Calculated properties

Q: What does r²SCAN give for a free-standing 2D crystal of Hf3TeSeS4?
A: The mean distance to the nearest neighbour is 2.588 Å, the height between the outermost atoms is 3.459 Å, the lattice constant a is 6.440 Å, the lattice constant b is 11.14 Å and the mean distance from the Hf site to its 6 nearest neighbours is 2.621 Å.

Task: estimate the r²SCAN result for CuAlSSe [Pc] (P1 order with 50% unlike pairs).
Answer: hole mass (harmonic mean over directions) 0.711 m_e and energy relative to the I212121 order -1.398 meV/atom

Q: What does EAM (force field) give for tetragonal TaFeNi2 [P4/mmm]?
A: The bulk modulus is 213 GPa.

Q: What does PET-MAD-S 1.6+D3(BJ) (machine-learned potential) give for monoclinic niobium diphosphide [C2/m] (+3% equibiaxial strain in (001))?
A: The volume is 16.4 Å³/atom.